DFT results

Crystal, System, Theory, Remark, Result
amorphous In-Zn oxide (In:Zn = 5:1), O atom (of those within 4 Å) whose 1s level changes most at an O vacancy (charge +2), r²SCAN with half a core hole, such values missed their lab check; a learned potential made the glass; some sites aren't minima in HSE06; some sites include a lasting rearrangement of the glass, "photon energy at which the O K-edge cross-section first reaches 0.25 Mb, averaged over the 8 sites bonded to 3 In and 1 Zn (1 eV broadening, calibrated to the measured ZnO peak) 531.13 eV; onset energy E_onset of the O K absorption edge at 0.25 Mb (average of the 13 sites with a first coordination shell of 4 In, 1 eV broadening, calibrated against the measured ZnO peak) 531.16 eV; spectral center of mass of the oxygen K-edge XAS within 528–548 eV, after 1 eV broadening and alignment to the measured ZnO peak, mean over 34 sites 538.23 eV; spectral centre of mass of the O K-edge absorption (528 to 548 eV, 1 eV smearing, calibrated using the measured peak of ZnO, minimum among 34 sites) 537.63 eV; highest of 34 site-resolved oxygen K-edge absorption centroids (taken from 528 to 548 eV, spectra broadened by 1 eV and calibrated to the experimental ZnO peak) 538.85 eV; site-to-site variation (1σ) in the O K-edge XAS centroid energy across 34 sites 0.28 eV"
low-density amorphous InGaZnO4 (5.24 g/cm³), "O atom (of a hydroxyl; neighbours Ga at 1.93 Å (which has 4 O), In at 2.36 Å (6 O), Zn at 2.44 Å (5 O); H at 0.967 Å; 0.97 Å from the defect) at interstitial H (charge +1; as a hydroxyl; nearest metals Ga at 2.5 Å, Zn at 2.7 Å, In at 2.9 Å, Ga at 3.0 Å and In at 3.0 Å), broadening = 1 eV, energy calibrated to expt. ZnO peak", r²SCAN with a full core hole, such values missed their lab check; a learned potential made the glass, "photon energy at which the O K-edge absorption cross section first reaches 0.25 Mb 533.24 eV; center of gravity of the O K-edge absorption from 528 to 548 eV 539.13 eV; E_peak (O K-edge XAS, peak 1 of 3) 534.6 eV; O K-edge NEXAFS peak energy (2nd peak out of 3) 539.3 eV; energy of the 3rd of 3 peaks in the O K-edge XAS spectrum 545.4 eV"
non-crystalline In-Zn oxide of metal composition In:Zn = 2:1, "O atom (neighbours In at 2.07 Å (which has 5 O), In at 2.14 Å (6 O), In at 2.20 Å (6 O)), defect-free, melt-quenched sample 5, broadened by 1 eV, energy scale aligned to the experimental peak of ZnO", r²SCAN with half a core hole, such values missed their lab check; a learned potential made the glass, "photon energy at which the O K-edge absorption cross section first reaches 0.25 Mb 530.77 eV; center of gravity of the O K-edge absorption from 528 to 548 eV 538.17 eV; E_peak (O K-edge XAS, peak 1 of 3) 533.6 eV; O K-edge NEXAFS peak energy (2nd peak out of 3) 538.3 eV; energy of the 3rd of 3 peaks in the O K-edge XAS spectrum 544.0 eV"
a-InGaZnO (In:Ga:Zn = 5:1:6), "O atom (neighbours Zn at 1.94 Å (which has 3 O), Zn at 1.98 Å (4 O), Zn at 1.98 Å (4 O), In at 2.16 Å (5 O); 3.17 Å from the defect) at an O vacancy (charge +2; the missing O was bonded to 1 In and 2 Zn; nearest metals In at 2.2 Å, Zn at 2.7 Å, Zn at 2.8 Å, Zn at 2.8 Å and Zn at 3.0 Å), broadening = 1 eV, energy calibrated to expt. ZnO peak", LAK with a full core hole on r²SCAN geometries, such values missed their lab check; a learned potential made the glass; includes a lasting rearrangement of the glass, "photon energy at which the O K-edge absorption cross section first reaches 0.25 Mb 532.00 eV; center of gravity of the O K-edge absorption from 528 to 548 eV 538.39 eV; E_peak (O K-edge XAS, peak 1 of 2) 534.2 eV; O K-edge NEXAFS peak energy (2nd peak out of 2) 541.4 eV"
amorphous In-Ga oxide (In:Ga = 3:1), "O atom (neighbours In at 2.11 Å (which has 6 O), In at 2.14 Å (5 O), In at 2.15 Å (6 O), In at 2.58 Å (7 O)), defect-free, quenched sample 7, 1 eV broadening, energy scale calibrated to ZnO's measured peak", LAK with a full core hole on r²SCAN geometries, such values missed their lab check; a learned potential made the glass, "photon energy at which the O K-edge absorption cross section first reaches 0.25 Mb 531.37 eV; center of gravity of the O K-edge absorption from 528 to 548 eV 538.26 eV; E_peak (O K-edge XAS, peak 1 of 3) 532.7 eV; O K-edge NEXAFS peak energy (2nd peak out of 3) 537.6 eV; energy of the 3rd of 3 peaks in the O K-edge XAS spectrum 544.2 eV"
a-InGaZnO (In:Ga:Zn = 1:3:2), "O atom (neighbours Ga at 1.84 Å (which has 4 O), Ga at 1.88 Å (5 O), In at 2.17 Å (5 O)), defect-free, melt-quenched sample 7, broadened by 1 eV, energy scale aligned to the experimental peak of ZnO", r²SCAN with half a core hole, such values missed their lab check; a learned potential made the glass, "photon energy at which the O K-edge absorption cross section first reaches 0.25 Mb 532.40 eV; center of gravity of the O K-edge absorption from 528 to 548 eV 539.08 eV; E_peak (O K-edge XAS, peak 1 of 4) 535.3 eV; O K-edge NEXAFS peak energy (2nd peak out of 4) 538.5 eV; energy of the 3rd of 4 peaks in the O K-edge XAS spectrum 540.6 eV; O K-edge NEXAFS peak position (4th of 4) 546.7 eV"
non-crystalline Ga-Zn oxide of metal composition Ga:Zn = 5:1, "O atom (neighbours Ga at 1.83 Å (which has 4 O), Ga at 1.84 Å (4 O), Ga at 1.91 Å (4 O)), defect-free, melt-quenched sample 5, broadened by 1 eV, energy scale aligned to the experimental peak of ZnO", LAK with a full core hole on r²SCAN geometries, such values missed their lab check; a learned potential made the glass, "photon energy at which the O K-edge absorption cross section first reaches 0.25 Mb 533.02 eV; center of gravity of the O K-edge absorption from 528 to 548 eV 539.05 eV; E_peak (O K-edge XAS, peak 1 of 2) 534.2 eV; O K-edge NEXAFS peak energy (2nd peak out of 2) 538.2 eV"
a-InGaZnO (In:Ga:Zn = 1:1:2), "O atom (neighbours Ga at 1.82 Å (which has 4 O), Ga at 1.86 Å (4 O), Zn at 2.03 Å (4 O)), defect-free, melt-quenched sample 5, broadened by 1 eV, energy scale aligned to the experimental peak of ZnO", LAK with a full core hole on r²SCAN geometries, such values missed their lab check; a learned potential made the glass, "photon energy at which the O K-edge absorption cross section first reaches 0.25 Mb 532.75 eV; center of gravity of the O K-edge absorption from 528 to 548 eV 538.49 eV; E_peak (O K-edge XAS, peak 1 of 2) 535.6 eV; O K-edge NEXAFS peak energy (2nd peak out of 2) 546.4 eV"
a-InGaZnO (In:Ga:Zn = 3:2:1), "O atom (neighbours Ga at 1.89 Å (which has 4 O), In at 2.06 Å (5 O), In at 2.16 Å (6 O)), defect-free, melt-quenched sample 8, broadened by 1 eV, energy scale aligned to the experimental peak of ZnO", r²SCAN with a full core hole, such values missed their lab check; a learned potential made the glass, "photon energy at which the O K-edge absorption cross section first reaches 0.25 Mb 531.78 eV; center of gravity of the O K-edge absorption from 528 to 548 eV 538.31 eV; E_peak (O K-edge XAS, peak 1 of 3) 533.2 eV; O K-edge NEXAFS peak energy (2nd peak out of 3) 534.4 eV; energy of the 3rd of 3 peaks in the O K-edge XAS spectrum 537.6 eV"
non-crystalline In-Ga oxide of metal composition In:Ga = 1:1, "O atom (neighbours Ga at 1.93 Å (which has 5 O), In at 2.05 Å (5 O), In at 2.17 Å (6 O)), defect-free, melt-quenched sample 7, broadened by 1 eV, energy scale aligned to the experimental peak of ZnO", r²SCAN with half a core hole, such values missed their lab check; a learned potential made the glass, "photon energy at which the O K-edge absorption cross section first reaches 0.25 Mb 531.05 eV; center of gravity of the O K-edge absorption from 528 to 548 eV 538.61 eV; E_peak (O K-edge XAS, peak 1 of 4) 533.1 eV; O K-edge NEXAFS peak energy (2nd peak out of 4) 538.4 eV; energy of the 3rd of 4 peaks in the O K-edge XAS spectrum 540.7 eV; O K-edge NEXAFS peak position (4th of 4) 546.4 eV"
non-crystalline Ga-Zn oxide of metal composition Ga:Zn = 1:5, "O atom (neighbours Ga at 1.81 Å (which has 4 O), Zn at 1.95 Å (4 O), Zn at 1.95 Å (4 O); 3.22 Å from the defect) at an O vacancy (charge 0; the missing O was bonded to 1 Ga and 3 Zn; nearest metals Zn at 1.4 Å, Zn at 1.8 Å, Zn at 1.9 Å, Ga at 3.0 Å and Zn at 3.4 Å), broadening = 1 eV, energy calibrated to expt. ZnO peak", r²SCAN with half a core hole, such values missed their lab check; a learned potential made the glass; includes a lasting rearrangement of the glass, "photon energy at which the O K-edge absorption cross section first reaches 0.25 Mb 531.96 eV; center of gravity of the O K-edge absorption from 528 to 548 eV 538.93 eV; E_peak (O K-edge XAS, peak 1 of 3) 534.6 eV; O K-edge NEXAFS peak energy (2nd peak out of 3) 538.4 eV; energy of the 3rd of 3 peaks in the O K-edge XAS spectrum 542.5 eV"
a-InGaZnO (In:Ga:Zn = 2:3:1), "O atom (neighbours Zn at 1.98 Å (which has 4 O), In at 2.11 Å (5 O), In at 2.11 Å (6 O)), defect-free, melt-quenched sample 8, broadened by 1 eV, energy scale aligned to the experimental peak of ZnO", LAK with a full core hole on r²SCAN geometries, such values missed their lab check; a learned potential made the glass, "photon energy at which the O K-edge absorption cross section first reaches 0.25 Mb 531.09 eV; center of gravity of the O K-edge absorption from 528 to 548 eV 538.09 eV; E_peak (O K-edge XAS, peak 1 of 4) 532.2 eV; O K-edge NEXAFS peak energy (2nd peak out of 4) 535.8 eV; energy of the 3rd of 4 peaks in the O K-edge XAS spectrum 537.6 eV; O K-edge NEXAFS peak position (4th of 4) 540.1 eV"
a-InGaZnO (In:Ga:Zn = 4:2:3), "mean spectrum of 8 random O atoms, defect-free, melt-quenched sample 5, broadened by 1 eV, energy scale aligned to the experimental peak of ZnO", r²SCAN with a full core hole, such values missed their lab check; a learned potential made the glass, "photon energy at which the O K-edge absorption cross section first reaches 0.25 Mb 532.01 eV; center of gravity of the O K-edge absorption from 528 to 548 eV 538.49 eV; E_peak (O K-edge XAS, peak 1 of 3) 534.3 eV; O K-edge NEXAFS peak energy (2nd peak out of 3) 536.1 eV; energy of the 3rd of 3 peaks in the O K-edge XAS spectrum 538.7 eV"
non-crystalline In-Ga oxide of metal composition In:Ga = 1:2, "O atom (neighbours Ga at 1.84 Å (which has 4 O), Ga at 1.90 Å (4 O), Ga at 1.93 Å (4 O); 3.87 Å from the defect) at an O vacancy (charge +2; the missing O was bonded to 2 In and 1 Ga; nearest metals Ga at 2.2 Å, In at 2.5 Å, Ga at 2.5 Å, In at 2.9 Å and In at 3.5 Å), broadening = 1 eV, energy calibrated to expt. ZnO peak", LAK with a full core hole on r²SCAN geometries, such values missed their lab check; a learned potential made the glass, "photon energy at which the O K-edge absorption cross section first reaches 0.25 Mb 532.99 eV; center of gravity of the O K-edge absorption from 528 to 548 eV 538.76 eV; E_peak (O K-edge XAS, peak 1 of 2) 534.6 eV; O K-edge NEXAFS peak energy (2nd peak out of 2) 537.6 eV"
a-InGaZnO (In:Ga:Zn = 1:4:1), "O atom (of a hydroxyl; neighbours Ga at 2.08 Å (which has 5 O), In at 2.18 Å (5 O), In at 2.38 Å (6 O); H at 0.989 Å; 0.99 Å from the defect) at interstitial H (charge +1; as a hydroxyl; nearest metals Ga at 2.4 Å, Zn at 2.5 Å, In at 2.6 Å, In at 2.8 Å and Zn at 3.4 Å), broadening = 1 eV, energy calibrated to expt. ZnO peak", r²SCAN with half a core hole, such values missed their lab check; a learned potential made the glass, photon energy at which the O K-edge absorption cross section first reaches 0.25 Mb 533.67 eV; center of gravity of the O K-edge absorption from 528 to 548 eV 540.00 eV; energy of the sole O K-edge XANES peak 540.2 eV
amorphous In-Ga-Zn oxide (In:Ga:Zn = 3:1:1), "O atom (neighbours In at 2.12 Å (which has 4 O), In at 2.13 Å (4 O), In at 2.28 Å (6 O), In at 2.40 Å (6 O); 2.31 Å from the defect) at an O vacancy (charge +2; the missing O was bonded to 2 In and 2 Zn; nearest metals Zn at 2.1 Å, In at 2.2 Å, In at 2.4 Å, Zn at 3.1 Å and In at 3.8 Å), 1 eV broadening, energy scale calibrated to ZnO's measured peak", r²SCAN with a full core hole, such values missed their lab check; a learned potential made the glass, "photon energy at which the O K-edge absorption cross section first reaches 0.25 Mb 531.14 eV; center of gravity of the O K-edge absorption from 528 to 548 eV 537.84 eV; E_peak (O K-edge XAS, peak 1 of 3) 533.1 eV; O K-edge NEXAFS peak energy (2nd peak out of 3) 536.8 eV; energy of the 3rd of 3 peaks in the O K-edge XAS spectrum 538.5 eV"